Computed values

Formula  Space group  Case  Functional  Remark  Result
β-silicon nitride  -  nearest-neighbor C_N–Ge_Si pair, charge state +1, at the N site with 3 Si neighbors at 1.73 Å  r²SCAN  such values missed their lab check  ΔEB(N 1s) w.r.t. perfect bulk (initial-state approx., 1 atom, 3.5 Å from defect center) 0.38 eV; ΔEB(N 1s) w.r.t. perfect bulk (initial-state approx., 1 atom, 3.7 Å from defect center) 0.39 eV; ΔEB(N 1s) w.r.t. perfect bulk (initial-state approx., 1 atom, 4.3 Å from defect center) 0.72 eV; ΔEB(N 1s) w.r.t. perfect bulk (initial-state approx., 1 atom, 4.8 Å from defect center) 0.74 eV; ΔEB(N 1s) w.r.t. perfect bulk (initial-state approx., 1 atom, 5.0 Å from defect center) 0.73 eV
Gd,Sc-codoped t-ZrO2 (P42/nmc) with 6.25% Gd and 6.25% Sc on the cation sublattice and 3.12% of O sites vacant for charge compensation  -  zero pressure, one Zr28Gd2Sc2O62 SQS  r2SCAN+rVV10  -  mean net Bader charge of Gd 2.22 e; mean net Bader charge of Zr 2.69 e; mean net Bader charge of Sc 2.13 e; mean net Bader charge of O -1.36 e
fluorinated bixbyite In2O3(111), with 3.4 F per nm²  -  reaction InBr* + F* + HBr(g) → InBr2* + HF(g) at a top In atom (originally bonded to 3 O and 3 F), 1.78 nm² cell  HSE06-D3(BJ)//r2SCAN+rVV10  not checked against measurements; a state may be metastable  ΔE of ligand uptake -0.71 eV
bare (10-10) facet of hexagonal wurtzite ZnO  -  surface Zn atom (bonded to 3 O, and to O of the adsorbate; 0.1 Å below the adsorbate-free surface's top heavy atom) beside the adsorbed product of the step MoO2Cl2 → MoO2Cl* + Cl*, θ = 0.75 nm⁻²  r2SCAN on r2SCAN+rVV10 geometries  the product may have lower forms  Bader effective charge of zinc in the ground state 1.29 e; final-state partial charge on Zn from Bader analysis, including the charge of the core hole 1.89 e
baddeleyite-type hafnium oxide  -  Sn_Hf center  r2SCAN with HSE06 band edges  the host's gap may be too narrow; the carriers probably lie mostly on the host's atoms  (0/2−) CTL above the VBM 4.41 eV; (0/2−) CTL below the CBM 1.28 eV
polar o-HfO2 with 3.12% of the cations replaced by Ca and 1.56% of the O sites left vacant as compensation  -  zero pressure, one Hf31CaO63 SQS  PBEsol  -  mean static k value at fixed strain 22.2; clamped static relative permittivity along a (long axis) 19.9; constant-strain static dielectric constant, b-axis component 23.9; κ along the polar axis c (static, fixed strain) 22.7
ordered inverse spinel zinc orthostannate  P4122  Pb_Zn center, 4c Wyckoff site, 4 O neighbors, mean distance 1.99 Å  G₀W₀@r2SCAN + r2SCAN relaxation energies  spin-orbit coupling matters here, and is left out; the host's gap may be too narrow; not converged with the cell's size; not checked against measurements  (2+/1+) CTL above the VBM 1.71 eV; (1+/0) CTL above the VBM 2.11 eV
the reaction CCHCHCO* → CHCHC* + CO* on Ru(10-11)  -  -  RPBE//rev-vdW-DF2  not checked against measurements  energy of reaction with all species adsorbed separately -0.58 eV
CF(ads) on clean Co(0001)  -  non-dissociative adsorption, θ = 1.19 nm⁻²  r2SCAN+rVV10  this method missed its lab check  E_ads (negative for stable adsorption) -4.73 eV
bare W(110)  -  ordered monolayer of the alkyne C14H26 (R-C≡CH → RCC* + ½ H2, R = dodecyl), 3.54 molecules per nm², 1 per cell  rev-vdW-DF2  this kind of calculation missed its lab check; such tilts were far too large  θ_tilt of the chains (vs surface normal) 52 deg
silicon  -  nearest-neighbor V_Si–H_i pair, charge 0, spin 1/2, about Cs symmetry, nucleus: Si with 3 Si at 2.35 to 2.49 Å, 3.72 Å from the atom with the most spin, mean of 2 alike  HSE06  -  atomic spin population (Voronoi partitioning) 0.023 electrons; spin-up minus spin-down s occupation in the atom's PAW sphere 0.003 electrons; Np↑ − Np↓ in the atom's PAW sphere 0.004 electrons; d-orbital spin population in the atom's PAW sphere 0.002 electrons
non-crystalline InGaZnO4  -  O atom (bonded to 2 In, 1 Ga and 1 Zn; 3.09 Å from the defect) at interstitial H (charge +1; as a hydroxyl; nearest metals Ga at 2.5 Å, Zn at 2.5 Å, Zn at 2.7 Å, Ga at 2.7 Å and Ga at 2.8 Å)  r²SCAN  not checked against measurements; a learned potential made the glass; includes a lasting rearrangement of the glass; without the cell's charged background, about 0.2 eV higher per unit of positive charge; with the core hole its sign may differ  ΔEB(O 1s, initial state) with respect to the pristine-film O average 0.16 eV; initial-state O 1s core-level binding energy shift relative to the same atom in the defect-free structure 0.11 eV